4H-SiC(0001) surface with each topmost Si atom terminated by one H atom, etch step (*C)3Si• + PF5(g) → (*C)3SiF + PF4(g) (the dangling bond taking F from PF5), cell area 0.98 nm²
functional: HSE06-D3(BJ)//r2SCAN+rVV10
remark: on the hexagonally stacked one of this polytype's two terraces
vacuum-referenced energy of the slab's lowest unoccupied state after reaction and desorption of any volatile product: -3.29 eV

(101) face of α-cristobalite (SiO₂) bearing 4.9 single silanols (≡Si–OH) per square nanometre, reaction O-Ga(NMe2)2* + H2O → O-Ga(NMe2)(OH)* + HNMe2 (co-reactant's ligand exchange; following O-H* + Ga(NMe2)3 → O-Ga(NMe2)2* + HNMe2; the grafted Ga is bonded to one O and one OH of the surface), cell area 1.63 nm²
functional: HSE06-D3(BJ)//r2SCAN+rVV10
E_LUMO − E_vac of the slab after reaction, with any gaseous byproduct removed: -1.24 eV

Ge(110), with one H on each top Ge atom, etch step (*Ge)(*GeH)2Ge• + CF4(g) → (*Ge)(*GeH)2GeF + CF3(g) (the dangling bond taking F from CF4), 1.36 nm² cell
functional: HSE06-D3(BJ)//r2SCAN+rVV10
remark: its k-points omit Γ, so the gap may be too wide
vacuum-referenced energy of the slab's lowest unoccupied state after reaction and desorption of any volatile product: -2.88 eV

H-saturated Si(001)-(2×1) surface, reaction GeH3SiH3(g) + H* → SiH3* + GeH4(g) (exchange with a surface group; the molecule's Si atom gives one of its own H atoms to the leaving group, and takes the surface's) at a surface Ge atom next to Si, cell area 2.36 nm²
functional: r2SCAN+rVV10
remark: its k-points omit Γ, so the gap may be too wide
E_LUMO − E_vac of the slab after reaction, with any gaseous byproduct removed: -3.39 eV

Si(111), with one CH3 on each top Si atom, etch step (*Si)3Si(CH3) + HF(g) + HF(g) → (*Si)3SiF + CH4(g) + HF(g) (HF replacing CH3, with a second HF as the proton's relay), 1.15 nm² cell
functional: r2SCAN+rVV10
remark: its k-points omit Γ, so the gap may be too wide
vacuum-referenced energy of the slab's lowest unoccupied state after reaction and desorption of any volatile product: -2.92 eV

H-saturated Si(001)-(2×1) surface, neutral In atom on Si's site, cell area 2.36 nm²
functional: r2SCAN+rVV10
remark: its k-points omit Γ, so the gap may be too wide
lowest unoccupied level of the slab (with In in the sixth atomic layer, relative to vacuum): -4.78 eV
highest occupied level of the slab (with In in the ninth atomic layer, relative to vacuum): -4.89 eV
lowest unoccupied level of the slab (with In in the ninth atomic layer, relative to vacuum): -4.75 eV
highest occupied level of the slab (with In in the top atomic layer, without that site's H, relative to vacuum): -4.91 eV

β-Si3N4(0001) with 6.0 NH2 and 6.0 NH per nm², reaction N-H* + BMe3 → N-BMe2* + CH4 (first ligand exchange), 1.50 nm² cell
functional: HSE06-D3(BJ)//r2SCAN+rVV10
E_LUMO − E_vac of the slab after reaction, with any gaseous byproduct removed: -0.85 eV

hydroxylated α-phase Al₂O₃(0001) at 15.3 bridging OH per nm², reaction O-H* + ZrI4 → O-ZrI3* + HI (first ligand exchange), cell area 1.37 nm²
functional: HSE06-D3(BJ)//r2SCAN+rVV10
E_LUMO − E_vac of the slab after reaction, with any gaseous byproduct removed: -3.16 eV